{"formula": "amorphous indium-zinc oxide (2:1 In:Zn)", "case": "O atom (bonded to 2 In and 1 Zn; 2.61 Å from the defect) at interstitial H (charge -1; as H on metal; nearest metals Zn at 1.7 Å, In at 2.0 Å, Zn at 2.5 Å, In at 3.1 Å and In at 3.3 Å)", "xc": "DFT (r2SCAN)", "remark": "not checked against measurements; a learned potential made the glass; usually not the lowest form at this charge; includes a lasting rearrangement of the glass; without the cell's charged background, about 0.2 eV higher per unit of positive charge; with the core hole its sign may differ", "initial-state O 1s binding energy relative to the average for oxygen in the defect-free film [eV]": -0.28, "defect-induced initial-state shift in the O 1s binding energy of the same atom [eV]": -0.17}
{"formula": "amorphous In-Ga-Zn-O (In:Ga:Zn = 1:2:1)", "case": "O atom (neighbours Ga at 1.82 Å (which has 3 O), Ga at 1.87 Å (4 O), In at 2.38 Å (5 O); 2.36 Å from the defect) at an O vacancy holding one H (charge +1; as H on metal; the missing O was bonded to 1 In and 2 Ga; nearest metals Ga at 1.9 Å, In at 2.1 Å, Ga at 2.4 Å, Zn at 2.8 Å and In at 3.6 Å)", "xc": "DFT (r2SCAN)", "remark": "not checked against measurements; a learned potential made the glass; without the cell's charged background, about 0.2 eV higher per unit of positive charge; with the core hole its sign may differ", "initial-state O 1s binding energy relative to the average for oxygen in the defect-free film [eV]": 0.85, "defect-induced initial-state shift in the O 1s binding energy of the same atom [eV]": 0.77}